Calculated properties

PBEsol predicts that FeB-type TiSi [#62] has a bulk modulus of 156 GPa.
PET-MAD-S 1.6 (machine-learned potential) gives Ga4PBiSb2 [#160] a bulk modulus of 51 GPa.
PET-OMat-S+D3(BJ) (machine-learned potential) predicts that PdO2 [#186] has a bulk modulus of 72 GPa.
SevenNet-l3i5 (machine-learned potential) predicts that Co5Cr [#189] has a bulk modulus of 169 GPa.
HSE06 gives Mo3V2 [#166] a bulk modulus of 258 GPa.
PBEsol predicts that CuZnLaCa [#156] has a bulk modulus of 49 GPa.
PET-MAD-S 1.6 (machine-learned potential) predicts that Al3Zn [#12] has a bulk modulus of 75 GPa.
PET-OMAD-S (machine-learned potential) gives Ag2AlBSe4 [I-4] a bulk modulus of 69 GPa.
PBEsol predicts that AlZn2AuLa [#44] has a bulk modulus of 90 GPa.
Stillinger-Weber (force field) gives ordered HgSe0.4Te0.6 [#119] a bulk modulus of 46 GPa.
PBEsol predicts that Cu2Ga2SeS3 [C2] has a bulk modulus of 83 GPa.
r2SCAN predicts that NiZrAs [#194] has a bulk modulus of 163 GPa.
PBEsol predicts that InAl2YO6 [#148] has a bulk modulus of 154 GPa.
PBEsol predicts that half-Heusler NiLuSb (at a pressure of 4 GPa) has a bulk modulus of 125 GPa.
PBEsol gives PbCs2Cl2At2 [#139] a bulk modulus of 15 GPa.
SevenNet-0 (machine-learned potential) predicts that CaSrBaB2O6 [#8] has a bulk modulus of 77 GPa.
HISS predicts that KSrRhF6 [P312] has a bulk modulus of 55 GPa.
MACE-MPA-0 (machine-learned potential) predicts that AlSc5Sb6 [#146] has a bulk modulus of 51 GPa.
HSE06 predicts that AgY2Mg [#123] has a bulk modulus of 50 GPa.
PBEsol predicts that Sr3W2O9 [R-3m] has a bulk modulus of 122 GPa.
PBEsol predicts that Ag2SeI4 [#87] has a bulk modulus of 12 GPa.
PBEsol predicts that ZnNbTi [#44] has a bulk modulus of 143 GPa.
PBEsol gives Be4Te3O [P-43m] a bulk modulus of 78 GPa.
AM05 gives InCu2LaO4 [#164] a bulk modulus of 109 GPa.